Computed values

Within DFT-r2SCAN, Cr4AlC2P in P-6m2, #187 is found to have a ρλ along the worst axis of 42.6 ×10⁻¹⁶ Ω m².

Mg2HfNi9 in R-3m was studied in DFT-r2SCAN, where its ρλ along the worst axis equals 16.1 ×10⁻¹⁶ Ω m² and its spin polarization of the current equals 19 %.

Within DFT-r2SCAN, Ru2PdZn9 in P4/mmm, #123 is found to have a ρλ along the worst axis of 15.8 ×10⁻¹⁶ Ω m².

Within DFT-r2SCAN, MgPd4Sn in C2/m, #12 is found to have a ρλ along the worst axis of 14.1 ×10⁻¹⁶ Ω m².

Within DFT-r2SCAN, Hf5In2 in C2/m, #12 is found to have a ρλ along the worst axis of 26.0 ×10⁻¹⁶ Ω m².

LiSn2SbTe4 in P2/m, #10 was studied in r2SCAN+rVV10, where its ρλ along the worst axis equals 194 ×10⁻¹⁶ Ω m².

Ca2Rh4InAs3 in P-4m2 was studied in DFT-r2SCAN, where its ρλ along the worst axis equals 31.0 ×10⁻¹⁶ Ω m².

Y2RhAl8 in P4/mmm, #123 was studied in DFT-r2SCAN, where its ρλ along the worst axis equals 32.2 ×10⁻¹⁶ Ω m².